Calculated properties

Task: estimate the SCAN result for the LiRbSe(100) surface [P4/nmm, No. 129] (11.4 Å slab).
Answer: electron affinity 1.53 eV

Q: What does LDA give for the F5SnW(100) surface [C2/c, No. 15] (8.4 Å slab)?
A: The work function is 4.34 eV.

Q: What does PBEsol give for a neutral vacancy on the cerium sublattice (V_Ce) in Ce4Rh12Si [Im-3m, No. 229] (34 atoms/cell)?
A: The density of states within about 0.4 eV of the Fermi level is 1.037 states/eV per atom.

Q: What does LDA give for a neutral vacancy on the iridium sublattice (V_Ir) (site 3 of 3) in InIr4Sb3Sr2 [P-4m2, No. 115] (40 atoms/cell)?
A: The density of states within about 0.4 eV of the Fermi level is 0.579 states/eV per atom.

Q: What does WC give for the BeGeN2(100) surface [Pna21, No. 33] (12.9 Å slab)?
A: The electron affinity is 3.95 eV.

Q: What does PET-OMat-S (machine-learned potential) give for the BiInMg(001) surface [Pnma, No. 62] (12.8 Å slab)?
A: The surface energy is 0.49 J/m2.

Task: estimate the PET-OMat-S (machine-learned potential) result for the (001) surface of Pd2Ag5 [C2/c] (3.7 Å film).
Answer: surface energy 1.09 J/m2

Q: What does r2SCAN+D3(BJ) give for an ultrathin sheet of HfSe4Te [P2/m, No. 10] (layer count 1)?
A: The formation energy is -0.67 eV/atom.

Q: What does PBEsol give for the (11-20) surface of CoPtNi2Si5 [P3m1] (3.7 Å film)?
A: The net magnetic moment is 0.13 μB/atom.

Task: estimate the HSE06 result for silver on the copper site (Ag_Cu) (site 4 of 5) in Cu10MgSr [Pmmm, No. 47] (1 in every 40 substituted).
Answer: density of states within about 0.4 eV of the Fermi level 0.280 states/eV per atom

Q: What does r2SCAN+D4 give for the (001) surface of Mg2Si [Pnma] (16.0 Å film) (remark: doubtful)?
A: The work function is 3.65 eV.

Q: What does MS1 give for a (11-20) thin film of CoCuH6K2 (film thickness ~11 Å, plane indexed on the ordered lattice)?
A: The electron affinity is 1.61 eV.